First-principles data

Calculations on Na at the Ga position (Na_{Ga}) in luzonite-type Ga₃AlAs₄ (an ordered alloy) with DD-RSH-CAM yield a highest stable charge of 0.00 e and a lowest stable charge of -2 e. Calculations on Au migration by the vacancy mechanism in RhSi (space group Pnma) (on Si's site, paired with a vacancy of Si, axes b < a < c) with optB86b-vdW on r²SCAN geometries (remark: not checked against measurements; activation energies built on it missed their lab check) yield a migration barrier (along [010]) of 0.82 eV, a upper bound on the migration barrier (in all three dimensions) of 2.01 eV and a top of the highest hop in which the guest moves (above the lowest guest-vacancy pair) of 0.21 eV. With PBEsol ΔSCF on r²SCAN+rVV10 geometries, we obtain for a C atom (in C2H8NOSn; bonded to 3 H and N; one of 2 alike) of the adsorbed product of the step (O)2Sn(NMe2)2* + H2O → (O)2Sn(NMe2)(OH)* + HNMe2 (earlier: Sn(NMe2)4 binds at O-H and loses NMe2 as HNMe2, then the grafted group loses NMe2 as HNMe2 to another O-H) on hydroxylated SnO₂(110) surface of rutile carrying 4.7 terminal plus 4.7 bridging OH per nm² (coverage 0.78 per nm²) (remark: its lab check passed, but had no case like this; one NMe2 had taken a further hydrogen beforehand, which the equation doesn't show; the product may have lower forms) a core-level C 1s binding energy (from the vacuum level of the adsorbate-free surface, calibrated to one measured line) of 291.16 eV. Calculations on NO on an initially clean (110) surface of GaAs (coverage 0.74 per nm², intact) with rev-vdW-DF2//r²SCAN+rVV10 (remark: the same calculation in r2SCAN+rVV10 missed its lab check) yield an adsorption energy (negative if bound) of -0.52 eV. Calculations on the reaction Zr* + F* + Hacnac(g) → Zr(acnac)* + HF(g) (acnac = 4-iminopent-2-en-2-olate) at a top Zr atom (originally bonded to 6 F; already out on the surface, 6.4 Å from its lattice site) on ZrO₂(1̄11) (monoclinic, fluorinated surface, 18.0 F/nm²) (in a rebuilt form of the surface, 1.33 nm² cell) with rev-vdW-DF2//r²SCAN+rVV10 (remark: not checked against measurements; includes a rearrangement of the surface; the surface has many rebuilt forms, and lower ones may exist; the surface is metastable, as it has a lower form) yield a reaction energy of the ligand's uptake of -0.73 eV. With rev-vdW-DF2, we obtain for an ordered monolayer of the alkene C8H8 (C-H* + R-CH=CH2 → C-CH2CH2R*, R = phenyl) on diamond(111), with one H on each top C atom (4.56 molecules per nm², 2 per cell) (remark: not checked against measurements) a reaction energy per molecule (from the uncoated surface and the gas, negative if favourable) of -0.65 eV and a reaction energy per area (from the uncoated surface and the gas, negative if favourable) of -3.0 eV/nm². Calculations on an O atom (bonded to 3 In; 2.44 Å from the defect) at an O vacancy holding two H (charge 0; as two H on metals; the missing O was bonded to 3 In and 1 Ga; nearest metals Ga at 2.1 Å, In at 2.2 Å, In at 2.2 Å, In at 2.3 Å and In at 3.6 Å) in amorphous In-Ga-O with In:Ga = 3:1 with DFT (r2SCAN) (remark: such values missed their lab check; a learned potential made the glass) yield a quadrupole coupling C_Q of ¹⁷O of 3.57 MHz and a field-gradient asymmetry η of 0.57. Calculations on a Ga atom (with a share of the trapped electrons; neighbours O at 1.87, 1.94 and 1.98 Å; nearest metal In at 2.69 Å; 2.42 Å from the defect) at interstitial H (charge -1; as a hydroxyl; nearest metals Ga at 2.4 Å, Ga at 2.7 Å, Ga at 2.7 Å, Zn at 2.7 Å and Zn at 2.7 Å) in a-In–Ga–Zn–O with cation ratio In:Ga:Zn = 1:3:2 with DFT (r2SCAN) (remark: such values missed their lab check; a learned potential made the glass; metals trap two of the electrons, and in HSE06 such forms are almost never as stable as charge +1; includes a lasting rearrangement of the glass) yield a quadrupole coupling C_Q of ⁷¹Ga of -30.7 MHz and a field-gradient asymmetry η of 0.32. With DD-RSH-CAM, we obtain for Pd at the Cd position (Pd_{Cd}) in hawleyite (CdS) a distance from the Pd atom to its nearest neighbour, S (charge +2) of 2.22 Å, a displacement of the Pd atom from the lattice site (charge +2) of 1.25 Å, a distance from the Pd atom to its nearest neighbour, S (charge +1) of 2.40 Å, a displacement of the Pd atom from the lattice site (charge +1) of 0.02 Å, a distance from the Pd atom to its nearest neighbour, S (charge 0) of 2.45 Å and a displacement of the Pd atom from the lattice site (charge 0) of 0.17 Å. Calculations on Cr at the Zr position (Cr_{Zr}) in monoclinic ZrO₂ (space group P2₁/c) (charge -1, spin 3/2, about C1 symmetry, nucleus: Zr with 7 O at 2.05 to 2.27 Å, 3.12 Å from the atom with the most spin) with hybrid DFT (HSE06) (remark: hardly checked against measurements for such a metal; the isotropic part is numerically unsure by about 3 MHz; the isotropic part lacks core polarization) yield a principal ⁹¹Zr hyperfine value (smallest in size) of -3.33 MHz, a principal ⁹¹Zr hyperfine value (middle in size) of -3.71 MHz and a principal ⁹¹Zr hyperfine value (largest in size) of -4.69 MHz. With harmonic transition-state theory on r²SCAN+rVV10//rev-vdW-DF2, we obtain for AlBr₂* dissociation to AlBr* + Br* at the (110) surface of molybdenum (remark: the same calculation in rev-vdW-DF2 missed its lab check on barriers; no saddle, as the path falls straight to the products) a log10 of the forward rate constant in s⁻¹ (200 °C) of 12.8, a log10 of the forward rate constant in s⁻¹ (300 °C) of 12.7, a log10 of the forward rate constant in s⁻¹ (400 °C) of 12.6 and a log10 of the backward rate constant in s⁻¹ (300 °C, per site at unit coverages) of 5.5. With r²SCAN+rVV10, we obtain for the ligand transfer F* + HfCl4 → Cl* + HfFCl3, which hands Cl to a top La atom (originally bonded to 9 F) on LaF₃(0001) surface (1.33 nm² cell) a zero-point correction to the activation barrier (from the adsorbed state) of -0.01 eV, a zero-point correction to the transition-state energy (relative to the separated reactants) of 0.03 eV, a zero-point correction to the adsorption energy before reaction of 0.04 eV and a zero-point correction to the reaction energy (from the separated reactants to the separated products) of 0.01 eV. Calculations on B_i at the 90° Si-core Shockley partial in the basal plane of SiC (space group P6₃mc) (4H polytype, Burgers vector 1/3⟨1-100⟩, line along ⟨11-20⟩, glide plane (0001), core structure: glide set, with the double-period reconstruction, one defect per 12.3 Å of line) with HSE06 on r²SCAN geometries (remark: not checked against measurements) yield a transition level above the bulk valence band (+2/+1, in the bulk) of 1.48 eV and a transition level above the bulk valence band (+1/-1, in the bulk) of 2.61 eV. Calculations on Sc at the Mo position (Sc_{Mo}) in 2H-MoTe₂ (space group P6₃/mmc) with hybrid DFT (HSE06) (remark: less sure for a partly filled d or f shell; not checked against measurements) yield a transition level above valence band (0/-1) of 0.41 eV, a transition level below conduction band (0/-1) of 0.80 eV, a transition level above valence band (-1/-2) of 0.78 eV and a transition level below conduction band (-1/-2) of 0.43 eV. With PBEsol ΔSCF on r²SCAN geometries, we obtain for Hf on La's site next to a vacancy of La in hexagonal La2O3 (space group P-3m1) (charge 0, on the O site with 4 La at 2.37 to 2.45 Å, atom: O with 3 La at 2.28 to 2.32 Å, 2.5 Å from the defect) (remark: such values missed their lab check) a core-level O 1s binding-energy shift (relative to the same site in the perfect crystal) of -0.44 eV and a core-level O 1s binding-energy shift (relative to the mean over O's sites in the perfect crystal) of -0.31 eV. Calculations on Ni on Ti's site in tetragonal PbTiO3 (space group P4mm) with DD-RSH-CAM (remark: a lower state may be missing; this method missed its lab check on levels) yield a zero phonon line (hole capture at charge -3) of 3.00 eV, a relaxation energy (hole capture at charge -3) of 0.85 eV, a mean phonon energy (hole capture at charge -3) of 80 meV, a lower bound on the Huang Rhys factor (hole capture at charge -3) of 10.6, a classical barrier to nonradiative capture (hole capture at charge -3) of 1.38 eV and an emission peak if radiative (hole capture at charge -3) of 2.16 eV. Calculations on vacancy-assisted Pd migration in Ru₂Al₃ (space group I4/mmm) (on Ru's site, paired with a vacancy of Ru) with RPBE on r²SCAN geometries (remark: not checked against measurements; an upper bound; activation energies built on it missed their lab check) yield a migration barrier (within the (001) plane) of 3.08 eV, a upper bound on the migration barrier (in all three dimensions) of 6.22 eV and a top of the highest hop in which the guest moves (above the lowest guest-vacancy pair) of 2.33 eV. Calculations on the complex formed by Mg at the Al position and La at the Al position (Mg_{Al}–La_{Al}) in sapphire (Al₂O₃) (charge 0, spin 1/2, about C1 symmetry, nucleus: O with 2 Al at 1.87 to 1.92 Å, 1 Mg at 2.00 Å, 1 O at 2.12 Å and 1 La at 2.18 Å, 2.12 Å from the atom with the most spin) with DD-PBE0 on HSE06 geometries yield an isotropic ¹⁷O hyperfine coupling a of -83.4 MHz, an axial ¹⁷O hyperfine coupling b (A∥ = a + 2b) of -70.4 MHz, a quadrupole coupling eQVzz/h of ¹⁷O of -6.86 MHz and a net spin on the atom (in its Voronoi cell) of 0.412 electrons. With DFT (r2SCAN), we obtain for a regular Ge-Ge bond near the nitrogen-incorporated GeO₂/Ge(001) interface (1.1 Å into the Ge from interface 2, total charge 0, reaction: among the atoms of Ge-Ge + NH3, a step that breaks Ge-N, Ge-Ge and N-H and forms Ge-H, Ge-H, Ge-O and Ge-N) (remark: one path at one site in one model; an end point may not be fully relaxed; the path dips below its start; not checked against measurements) a reaction energy (final less initial state) of 0.75 eV. With LAK on r²SCAN geometries, we obtain for a Zn atom (bonded to 4 O at 1.91 to 2.27 Å) in a-In–Ga–Zn–O with cation ratio In:Ga:Zn = 1:1:2 (defect-free, quenched sample 7) (remark: such values missed their lab check; a learned potential made the glass) a quadrupole coupling C_Q of ⁶⁷Zn of -28.3 MHz. Calculations on [Ti(C₄H₄O₆)(H₂O)₄]+ in water (octahedral, doublet, ligand bound by 1 alcohol O and 1 carboxyl O, protonated at alcohol O and carboxyl O; ligand, in any protonation state: L-tartrate) with B3LYP-D4/C-PCM with no outer waters yield a O-H bond length of the most positive H of 0.971 Å, a zero-point energy of 501.0 kJ/mol and a coordination number of Ti of 6. With HSE06 on r²SCAN geometries, we obtain for an O atom (bonded to 3 Ga; 3.13 Å from the defect) at an O vacancy (charge 0; the missing O was bonded to 2 In and 2 Ga; nearest metals In at 1.8 Å, Ga at 2.1 Å, Ga at 2.1 Å, In at 2.6 Å and Ga at 3.3 Å) in amorphous In-Ga-O with In:Ga = 1:2 (remark: such values missed their lab check; a learned potential made the glass) a quadrupole coupling C_Q of ¹⁷O of 5.32 MHz. Calculations on Ga–O bond cleavage in Ga(OH)₂(H₂O)-OGa(OH)₂(H₂O) (Ga₂O₃ cluster model) by two HF molecules in aqueous solution (3 further explicit waters, etchant at 1 mol/L, its parts already together, a path on which the metal first binds the new group) with ωB97M-V/SMD//B3LYP-D4 (remark: this method missed its lab check; the change with temperature is unreliable; the metal has fewer neighbors than in many solids, so may react far more easily than its film; the metal may hold too few waters; ωB97M-V's barriers on metals are below measured ones; forms with a further bridge, which can be much lower, were left out) yield a Gibbs energy barrier at 80 °C (largest rise from the reactants or any minimum reached first) of 39.7 kJ/mol and a log10 of the Eyring rate per bond in s⁻¹ (80 °C, 1 mol/L of preassociated etchant) of 7.0. With BEEF-vdW on rescaled rev-vdW-DF2 geometries, we obtain for outward migration of O at the CsCl-structured RuSi(110) surface with mixed Ru/Si termination (the most weakly bound atom of an adsorbed layer of 9.6 O atoms/nm² (7 per cell), with the others left on the surface, from its most stable site 2.15 to 4.3 Å deep to that up to 2.15 Å deep) (remark: not checked against measurements; the layer reconstructs the surface, and other reconstructions may be lower; a whole plane shifted sideways, so it may depend on the slab's size; the saddle leads to a state with another adatom moved; not the effective barrier, as the route passes a lower minimum that would trap the atom) an energy of the saddle point relative to the starting site (without zero-point energy) of 0.56 eV. With RPBE//rev-vdW-DF2, we obtain for the reaction AlBrI₃* → AlBrI₂* + I* on Al-terminated D023-ZrAl₃(110) (remark: this method puts whole depositions too far uphill) a reaction energy (each species adsorbed separately) of -1.18 eV. Calculations on barium-doped tetragonal Hf₀.₅Zr₀.₅O₂ (space group P42/nmc) with Ba on 3.12% of its cation sites and compensating vacancies on 1.56% of its O sites (clamped to the polar phase's (111) plane at +3% biaxial strain, in its own lowest orientation, one quasi-random Zr16Hf15BaO63 cell) with DFT (LDA) (remark: the same calculation in r2SCAN+rVV10 missed its lab check; the tetragonal cell is distorted, and is tetragonal only on average) yield an energy relative to the polar Pca21 film of 10.0 meV per formula unit. With optB88-vdW//rev-vdW-DF2, we obtain for NiCl₂* dissociation to NiCl* and Cl* on the Al/Ni-terminated NiAl(110) surface at a preadsorbed H coverage of 12.8 nm⁻² (0.94 nm² cell) (remark: the same calculation in rev-vdW-DF2 missed its lab check on clean surfaces' barriers; the barrier may be too high, as the path starts above the reactants' lowest state; the saddle has no imaginary mode on a rigid slab; the layer rearranges into a higher form than its reference, and a lower one may exist) a reverse activation barrier from the separately adsorbed products of 0.52 eV, an energy of the transition state relative to the gas-phase reactant of -2.60 eV and an energy of the transition state less that on the clean surface, both relative to the gas of 0.26 eV. With r²SCAN+rVV10 on rescaled rev-vdW-DF2 geometries, we obtain for one Sb atom replacing an Si atom in the topmost plane of the C54-TiSi₂(131) surface terminated by both Si and Ti (axes a < b < c) (remark: the same calculation in rev-vdW-DF2 missed its lab check on pure metals) a substitution energy (Sb taken from gaseous SbH3 minus 3/2 H2, Si returned to solid Si) of -1.89 eV and a segregation energy (from the like site 4.6 Å deep, negative if this site is favored) of -1.59 eV. With PBEsol on rescaled r²SCAN geometries, we obtain for an extra B atom in amorphous WSi2 (in one cell, at the highest saddle of the easiest endless path, with nearby atoms Si 1.96, W 2.08, W 2.13, W 2.18 Å away, without zero-point energy) (remark: not checked against measurements; for H in metallic glasses such barriers are mostly above the measured ones; a learned potential made the glass) an activation energy of permeation (per atom, from α-rhombohedral B) of 2.08 eV. Calculations on H_i in amorphous InGaZnO₄ with a low mass density of 5.24 g/cm³ (168-atom sample no. 5, Fermi level at the conduction band minimum, against ½H2) with DFT (r2SCAN) (remark: a learned potential made the glass; the activation energy is too high, to judge by measurements) yield a lowest formation energy plus long-range migration barrier (charge +1) of 0.11 eV. Calculations on a free-standing 0.48 nm diameter [110] nanowire of Al3Hf (space group I4/mmm) (D022 structure, 6 atoms per repeat, as Al4Hf2) with DFT (r2SCAN) (remark: not checked against measurements; partly reconstructed from the ideal cut; magnetic here, unlike the bulk, perhaps spuriously) yield an excess energy over the bulk crystal (0 K, surplus atoms referred to Hf metal) of 1.713 eV/atom and an excess energy per nominal surface area (0 K, surplus atoms referred to Hf metal) of 1.96 J/m². With r²SCAN+rVV10, we obtain for HBr on fluorine-treated MgO(111), bridging F density 13.1 nm⁻² (coverage 1.09 per nm², intact) a shortest hydrogen bond (Br-H···F, from the adsorbate's H to the acceptor) of 2.18 Å and a largest change in Br-H bond length on adsorption of 0.003 Å.